DFT results

We ran PET-OMat-S (machine-learned potential) on NiAl₃ (nickel trialuminide) (C2/m, No. 12) and found that its volume is 14.5 Å³ per atom.
When a neutral vacancy on the Mo sublattice in La₂TiMoN₄ (P-6m2, No. 187) (32-atom simulation cell) is calculated with DFT-r2SCAN, the density of states within about 0.4 eV of the Fermi level is 0.337 states/eV per atom.